crystal & space group & system & theory & remark & result \\
\hline
niobium(III) nitride (NbN) & P$\bar{6}$m2 & In diffusing by the vacancy mechanism, on Nb's site, paired with a vacancy of Nb, rich limits set by the pure elements or spontaneous vacancies, ignoring other compounds & r²SCAN & this method missed its lab check; diffusion in real samples may be far faster & Q with thermal equilibrium vacancies (Nb-rich limit) 6.25 eV; Q with thermal equilibrium vacancies (N-rich limit) 3.59 eV \\
niobium trialuminide (NbAl$_{3}$) & I4/mmm & Cd diffusing by the vacancy mechanism, on Al's site, paired with a vacancy of Al, rich limits set by the pure elements or spontaneous vacancies, ignoring other compounds & optB86b-vdW on r²SCAN geometries & the same calculation in r2SCAN missed its lab check; diffusion in real samples may be far faster & Q with thermal equilibrium vacancies (Nb-rich limit) 2.58 eV; Q with thermal equilibrium vacancies (Al-rich limit) 3.14 eV \\